## hafnium oxide (−111) (baddeleyite type)–iridium(111) interface
r2SCAN+rVV10 with HSE06 band edges results
n-type Schottky barrier: 2.59 eV

## Pm-3m TmTl(110) on Pmn21 WTe2(001)
r2SCAN+rVV10 results
work of separation W_sep: 0.93 J/m^2
shortest film–substrate distance: 3.03 Å
Φ(film) − Φ(substrate): -0.67 eV